Calculations on Janus SnSSe (+1.2% biaxial strain parallel to (0001)) with PBE+D3(BJ) yield a frequency of the lowest Γ-point optical mode (negative values denote imaginary frequencies) of 142.0 cm^-1.
Calculations on TaSbMo2O11 in R3m, No. 160 with PET-OMat-S+D3(BJ) (machine-learned potential) yield a frequency of the lowest Γ-point optical mode (negative values denote imaginary frequencies) of -57.75 cm^-1.
Calculations on LaAgOS in P4/nmm with PBE yield a frequency of the lowest Γ-point optical mode (negative values denote imaginary frequencies) of 28.55 cm^-1, a mean high-frequency relative permittivity of 6.967 and a mean long-wavelength refractive index of 2.639.
With Stillinger-Weber (force field), we obtain for Cd4Zn3S7 in Imm2 a frequency of the lowest Γ-point optical mode (negative values denote imaginary frequencies) of 58.43 cm^-1.